Simulation summary

[r2SCAN+rVV10] SrBrCl3 (No. 11), without spin polarization: formation energy = -1.74 eV/atom
[HSE06+D3] KSbI4 (No. 12): formation energy = -0.74 eV/atom
[r2SCAN+rVV10] Mo2O6·H2O (No. 36): formation energy = -1.79 eV/atom
[r2SCAN+rVV10] La2Ni3Bi4 (P4mm): formation energy = -0.53 eV/atom
[r²SCAN] NaZn3ScS5 (R3m): formation energy = -1.36 eV/atom
[r2SCAN+rVV10] Li4OBr2 (P-6): formation energy = -1.73 eV/atom
[r²SCAN] Mg6Ta2CdC (No. 164): formation energy = -0.14 eV/atom
[r²SCAN] Li4Mg3O (No. 164): formation energy = -0.64 eV/atom
[r²SCAN] 3R-Nb2CS2: formation energy = -1.03 eV/atom
[r²SCAN] perovskite CsCaF3: formation energy = -3.74 eV/atom
[r2SCAN+rVV10] Zn2GaTe2Cl3 (No. 5): formation energy = -0.96 eV/atom
[r2SCAN+rVV10] TlInCl2 (No. 11): formation energy = -1.10 eV/atom
[r²SCAN] BaMoOsP2 (No. 119): formation energy = -0.73 eV/atom
[r²SCAN] LiMoAlSi (No. 216): formation energy = 0.03 eV/atom
[r2SCAN+rVV10] TlMgF3 fluoroperovskite: formation energy = -3.10 eV/atom
[r²SCAN] Sc2MoC2N (No. 164): formation energy = -1.02 eV/atom